tetragonal MgGa2SiAs4(1 0 2) [I-42m, #121] / r2SCAN / E_vac − E_VBM: 5.3 eV
MgHg2CdSe4 [I-42m], (001) surface / r2SCAN / E_vac − E_VBM: 5.9 eV
rhombohedral Mg4HgSe5(11-20) [R3m, #160] / r2SCAN / E_vac − E_VBM: 5.9 eV
hexagonal Mg2Zr3O8(10-10) [P63mc, #186] / r2SCAN / E_vac − E_VBM: 6.3 eV
rhombohedral KYTe2(10-14) [R-3m, #166] / r2SCAN+rVV10 / E_vac − E_VBM: 4.8 eV
rhombohedral Sb3Se4(01-15) [R-3m, #166] / r2SCAN+rVV10 / E_vac − E_VBM: 5.0 eV
Ba3SrNb2O9 [P63/m], (10-14) surface / r2SCAN / E_vac − E_VBM: 5.0 eV
rhombohedral Pb2TeSe(10-14) [R-3m, #166] / r2SCAN / E_vac − E_VBM: 4.7 eV
beta-V2O5(0 0 1) / r2SCAN+rVV10 / E_vac − E_VBM: 9.1 eV
inverse perovskite Ba3GeO(1 0 0) [Pnma, #62] / r2SCAN / E_vac − E_VBM: 1.7 eV
BiNi2BP2O10 [P21/m], (110) surface / r2SCAN+U / E_vac − E_VBM: 6.5 eV
tetragonal ThOTe(0 0 1) [P4/nmm, #129] / r2SCAN+rVV10 / E_vac − E_VBM: 5.7 eV
trigonal In2Sb4S9(0001) [P-3c1, #165] / r2SCAN+rVV10 / E_vac − E_VBM: 4.9 eV
PrGaO3 [Pnma], (121) surface / r2SCAN (remark: 4f levels left out) / E_vac − E_VBM: 6.6 eV
AgNiPd2O6 [C2/m], (001) surface / r2SCAN / E_vac − E_VBM: 4.6 eV
hexagonal Sr3AlN3(0001) [P63/m, #176] / r2SCAN / E_vac − E_VBM: 3.4 eV
Ba2Ru3O8 [C2/m], (100) surface / r2SCAN / E_vac − E_VBM: 1.4 eV
SrLa2O4 [Pnma], (001) surface / r2SCAN / E_vac − E_VBM: 5.3 eV
LiErO2 [P21/c], (10-1) surface / r2SCAN (remark: 4f levels left out) / E_vac − E_VBM: 5.2 eV
monoclinic Mg2ZnS3(0 1 0) [Cc, #9] / r2SCAN+rVV10 / E_vac − E_VBM: 6.7 eV